Compound & Case & Theory & Rise of the fragment of 1 Al and 1 Cl (at 159.24 fs) [Å] & Rise of the fragment of 1 Al and 1 Cl (at 202.1 fs) [Å] & Rise of the fragment of 1 Al and 1 Cl (at 252.74 fs) [Å] & Rise of the fragment of 1 Al and 1 Cl (at 307.28 fs) [Å] & Rise of the fragment of 1 Al and 1 Cl (at 357.93 fs) [Å] \\
\hline
(100) surface of aluminum, initially bare, with 3.1 chlorine atoms added per square nanometer & recoil ejection of AlCl from the surface, kick along the outward normal to the group fragment of 1 Al and 1 Cl as a whole with ligands that it shared with its neighbours, which has 6 Al-Al and 1 Cl-Al bonds to the surface and whose Al lies 3.98 Å below the highest atom, 1.27 nm² cell at 0 K, one trajectory after a recoil of 4.351 eV & r2SCAN molecular dynamics & 3.53 & 4.01 & 4.51 & 5.03 & 5.51 \\